Simulation summary

formula  space group  system  method  remark  result  lab value
O1-nickel(IV) oxide  P-3m1  -  vdW-DF2  doubtful: it relaxed to a cell whose proportions differ from the given one's by over 8%  lowest zone-centre optic mode frequency (negative when imaginary) 455.9 cm-1  -
AlN  Fm-3m  -2.4% biaxial strain in the (001) plane  AM05  -  static dielectric constant 17.9  unstrained AlN (phase not stated): static permittivity 8.5 (ceramic, solid-phase sintered)
hexagonal InScS2  P6_3/mmc  -  GGA-PBEsol  doubtful  mean clamped-ion dielectric constant 11.66; long-wavelength index of refraction (isotropic average) 3.415  -
tetragonal diplatinum silicide  I4/mmm  +2% uniaxial strain along [001], other dimensions held  GGA-PBEsol  -  ρλ figure of merit for basal-plane transport 16.88 10⁻¹⁶ Ω m²; out-of-plane (c-axis) ρλ product 6.468 10⁻¹⁶ Ω m²; strain energy per atom 5.331 meV per atom; uniaxial normal stress (compression negative) 5.445 GPa  -
monoclinic SnCaF6  C2/m  -  PET-MAD-S 1.6 (machine-learned potential)  -  volume 18.7 Å3/atom  -
rhombohedral TiSi4C5  R3m  -  PET-OMat-S+D3(BJ) (machine-learned potential)  -  Voigt–Reuss–Hill shear modulus 98.93 GPa; Hill Young's modulus EH 255.1 GPa; elastic tensor component C11 419.9 GPa; elastic tensor component C12 107.0 GPa; elastic tensor component C13 72.94 GPa; elastic tensor component C33 471.9 GPa  -
trigonal Li2CaBaP2  P-3m1  -  r2SCAN meta-GGA  without LO-TO splitting  ω_max(Γ) 409 cm-1  -
monoclinic Rh3IrFe  Cm  -  r2SCAN meta-GGA  not the ground state  mean Ir–neighbor distance (12 nearest neighbors) 2.679 Å; mean Rh–neighbor distance (12 nearest neighbors) 2.682 Å  -
tetragonal CuCs5O2Te  P4/mmm  at 1 GPa  r2SCAN meta-GGA  -  a-axis length 5.873 Å; c-axis length 9.423 Å; calculated density 4.535 g cm⁻³; nearest-neighbor distance averaged over all atoms 2.668 Å; shortest center-to-vertex distance in the Cs coordination polyhedron 2.931 Å; longest Cs–neighbour distance in the first coordination sphere 2.957 Å  -
tetragonal CrCs2F5  P4/mmm  -  GGA-PBEsol  doubtful  directional harmonic mean hole mass ⟨1/mh*⟩⁻¹ 9.181 m0  -
orthorhombic SnCa2Sb2  Immm  -  GGA-PBEsol  -  bulk elastic modulus 46 GPa  -
tetragonal Ga2CuLaCd  I-4m2  -  GGA-PBEsol  -  ρλ figure of merit for basal-plane transport 15.91 10⁻¹⁶ Ω m²; out-of-plane (c-axis) ρλ product 11.09 10⁻¹⁶ Ω m²; νH 0.277; speed of sound (longitudinal, polycrystalline) 4.331 km s⁻¹; isotropic aggregate VS 2.405 km s⁻¹; elastic-constant Debye temperature TD 294.7 K  -